Th2SiP (space group R-3m), wavelength: 633, thickness: 10 by GGA-PBEsol => CIELAB yellow-blue coordinate b* -1, C*ab 2, solar absorptance αs (flat surface) 54 %, daylight transmittance at a film thickness of 10 nm 30 %, width of the photon-energy range with indefinite permittivity 0.00 eV, variation of reflectance R with polarisation at 633 nm 6 points
Na3SbF2 (space group P-3m1), wavelength: 633, thickness: 10 by r2SCAN meta-GGA => CIELAB yellow-blue coordinate b* -6, C*ab 17, solar absorptance αs (flat surface) 45 %, VLT of a 10 nm film 57 %, width of the photon-energy range with indefinite permittivity 1.57 eV
Cu3S2 (space group P-421m), wavelength: 633, thickness: 200 by GGA-PBEsol => CIELAB yellow-blue coordinate b* -8, C*ab 8, solar absorptance αs (flat surface) 66 %, daylight transmittance at a film thickness of 200 nm 3 %, width of the photon-energy range with indefinite permittivity 0.00 eV, variation of reflectance R with polarisation at 633 nm 2 points
Re4Tc (space group R-3m), wavelength: 633, thickness: 10 by r2SCAN meta-GGA => CIELAB yellow-blue coordinate b* 2, C*ab 6, solar absorptance αs (flat surface) 30 %, daylight transmittance at a film thickness of 10 nm 16 %, width of the photon-energy range with indefinite permittivity 0.00 eV, variation of reflectance R with polarisation at 633 nm 4 points
Zn3F7 (space group Cmmm), wavelength: 633, thickness: 10 by GGA-PBEsol => CIELAB yellow-blue coordinate b* 58, C*ab 61, solar absorptance αs (flat surface) 61 %, daylight transmittance at a film thickness of 10 nm 97 %, width of the photon-energy range with indefinite permittivity 1.39 eV, variation of reflectance R with polarisation at 633 nm 64 points
BaMg2CoH8 (space group Pmmm), wavelength: 633, thickness: 10 by r2SCAN meta-GGA => CIELAB yellow-blue coordinate b* 3, C*ab 7, solar absorptance αs (flat surface) 61 %, daylight transmittance at a film thickness of 10 nm 89 %, width of the photon-energy range with indefinite permittivity 0.28 eV, variation of reflectance R with polarisation at 633 nm 12 points
CuZn (space group P213), wavelength: 633, thickness: 10 by GGA-PBEsol => CIELAB yellow-blue coordinate b* -3, C*ab 4, solar absorptance αs (flat surface) 23 %, daylight transmittance at a film thickness of 10 nm 21 %, width of the photon-energy range with indefinite permittivity 0.00 eV, variation of reflectance R with polarisation at 633 nm 0 points
PdSeCl (space group P42/mmc), wavelength: 633, thickness: 10 by r2SCAN+rVV10 => CIELAB yellow-blue coordinate b* 2, C*ab 2, solar absorptance αs (flat surface) 48 %, VLT of a 10 nm film 50 %, width of the photon-energy range with indefinite permittivity 1.92 eV
NaBaSb6 (space group Fm-3m), wavelength: 633, thickness: 10 by GGA-PBEsol => CIELAB yellow-blue coordinate b* 2, C*ab 2, solar absorptance αs (flat surface) 20 %, daylight transmittance at a film thickness of 10 nm 21 %, width of the photon-energy range with indefinite permittivity 0.00 eV, variation of reflectance R with polarisation at 633 nm 0 points
CaGaSi (space group P-6m2), wavelength: 480, thickness: 10 by r2SCAN meta-GGA => CIELAB yellow-blue coordinate b* -16, C*ab 17, solar absorptance αs (flat surface) 54 %, daylight transmittance at a film thickness of 10 nm 43 %, width of the photon-energy range with indefinite permittivity 0.13 eV, variation of reflectance R with polarisation at 480 nm 14 points
PdGaO2 (space group R-3m), wavelength: 633, thickness: 10 by r2SCAN+rVV10 => CIELAB yellow-blue coordinate b* -4, C*ab 5, solar absorptance αs (flat surface) 59 %, daylight transmittance at a film thickness of 10 nm 65 %, width of the photon-energy range with indefinite permittivity 0.89 eV, variation of reflectance R with polarisation at 633 nm 11 points
NiGaGe (space group F-43m), wavelength: 300, thickness: 10 by GGA-PBEsol => CIELAB yellow-blue coordinate b* -8, C*ab 11, solar absorptance αs (flat surface) 34 %, daylight transmittance at a film thickness of 10 nm 14 %, width of the photon-energy range with indefinite permittivity 0.00 eV, variation of reflectance R with polarisation at 300 nm 0 points